First-principles data

GaAlNP in P3m1, no. 156, -2.25% uniaxial strain along [11-20]
functional: SevenNet-l3i5 (machine-learned potential)
strain energy: 2.395 meV atom⁻¹
tension-positive uniaxial stress: -2.173 GPa

BaMg3La2 in P4/mmm, -1.5% uniaxial strain along [110]
functional: r2SCAN
cell length a: 4.032 Å
lattice parameter c: 12.68 Å
density: 3.930 g/cm^3
average nearest-neighbor distance: 3.486 Å
minimum distance from Mg to its nearest neighbors: 3.420 Å
first-shell Mg bond distance (max.): 4.032 Å

ordered Sr0.75Ba0.25S in P4/mmm, no. 123
functional: PBEsol+D3
mean atomic volume: 27.7 Å3/atom

MgBe2ZnS4 in P-42m, +1% biaxial strain in the (001) plane
functional: LDA
calculated lowest direct bandgap: 3.160 eV